1. Ca4Zn2N2BiSb (I4/mmm): TM calculated energy band gap 0.00 eV
2. triclinic TlAsS$_2$ (P$\bar{1}$, No. 2): SG4 calculated energy band gap 0.93 eV [experiment: TlAsS2 (lorandite, P21/c): band gap 1.8 eV]
3. Mg3Rh2NiIn3 (P-62m): HSE06 calculated energy band gap 0.00 eV
4. Mg2In3 (R-3m): HSE06 calculated energy band gap 0.00 eV
5. monoclinic Zr$_2$CdAu (P2$_1$/m, No. 11): r2SCAN calculated energy band gap 0.00 eV
6. (1 0 0)-oriented tetragonal Sr$_2$Ca$_2$Bi$_2$S surface (I4/mmm, No. 139), film thickness 12.9 Å: HSE12 calculated energy band gap 0.44 eV
7. (1 0 0)-oriented tetragonal TiIrCoGe surface (I$\bar{4}$m2, No. 119), film thickness 5.8 Å: vdW-DF-cx calculated energy band gap 0.00 eV
8. LaAu$_3$Al$_3$, (100)-oriented film, ≈9-Å-thick layer with the outermost Al substituted by Tl, indices in the ordered crystal's lattice basis: HISS calculated energy band gap 0.00 eV
9. orthorhombic V$_3$Ag$_2$ (Fmmm, No. 69): HSE06 calculated energy band gap 0.00 eV
10. Nb8NiPt3 (C2/m): HSE06 calculated energy band gap 0.00 eV
11. monoclinic InGa$_4$BP$_6$ (Cm, No. 8): HSEsol calculated energy band gap 1.27 eV
12. tetragonal ordered Ta$_{0.5}$Nb$_{2.5}$In (I4/mmm, No. 139): HSE06 calculated energy band gap 0.00 eV